Calculated properties

Task: estimate the r2SCAN meta-GGA result for tetragonal Mg5SiSb2 (I-4m2, no. 119).
Answer: bulk modulus B0 45 GPa